PdAuIn8 (No. 21) by GGA-PBE => density of states within about 0.4 eV of the Fermi level 0.464 states/eV per atom, energy of mixing from AuIn4 and PdIn4 in the Ccce structure 0.012 meV/atom
MoWCo4 (No. 216) by GGA-PBE => density of states within about 0.4 eV of the Fermi level 1.557 states/eV per atom, spin polarisation near the Fermi level -11.15 %, largest spin moment on one atom 0.355 μB
InGaPSb (R3m) by r2SCAN+SOC => density of states within about 0.4 eV of the Fermi level 0.119 states/eV per atom
BaGa2H2 (No. 164), fluorine at the hydrogen position (F_H), sublattice concentration 1/12 by PBEsol+D3 => density of states within about 0.4 eV of the Fermi level 0.080 states/eV per atom
Sn3Ge (I-42d) by GGA-PBE => density of states within about 0.4 eV of the Fermi level 0.519 states/eV per atom, energy of mixing from Sn and Ge in the I41/amd structure 13.90 meV/atom
V5B2Si (Fmmm), Nb substituting for V (3-fold site), 1 in 20 by r²SCAN => density of states within about 0.4 eV of the Fermi level 0.402 states/eV per atom
Au3AgIn (No. 156) by LDA => density of states within about 0.4 eV of the Fermi level 0.307 states/eV per atom
Si3CGe2 (No. 156), phosphorus at the germanium position (P_Ge) (site 2 of 2), doped with 25% phosphorus by LDA => density of states within about 0.4 eV of the Fermi level 0.243 states/eV per atom
Hf3ZrN4 (Pm-3m) by optB88-vdW => density of states within about 0.4 eV of the Fermi level 0.300 states/eV per atom
FePt2Co (P4/mmm), Mn substituting for Fe, 1 in 8 by GGA-PBEsol => density of states within about 0.4 eV of the Fermi level 0.891 states/eV per atom, spin polarisation near the Fermi level -30.91 %, net spin moment of the cell 44.19 μB, largest spin moment on one atom 3.330 μB
Hf3InN4 (No. 221), neutral vacant hafnium site (Va_Hf), 64-atom simulation cell by GGA-PBEsol (remark: doubtful) => density of states within about 0.4 eV of the Fermi level 0.300 states/eV per atom
D011 NiAl3, gallium at the aluminum position (Ga_Al) (9-fold site), doped with 4.17% gallium by GGA-PBE => density of states within about 0.4 eV of the Fermi level 0.294 states/eV per atom